Computed values

crystal & symmetry & theory & result \\
\hline
MgAu2F8 & I-4 & r²SCAN & avg. Bader vol. (Mg) 5.1 Å^3; avg. Bader vol. (Au) 18.3 Å^3; avg. Bader vol. (F) 13.6 Å^3 \\
La$_{4}$Co$_{4}$Ga & C2/m, #12 & r²SCAN & avg. Bader vol. (La) 24.9 Å^3; avg. Bader vol. (Co) 19.6 Å^3; avg. Bader vol. (Ga) 21.2 Å^3 \\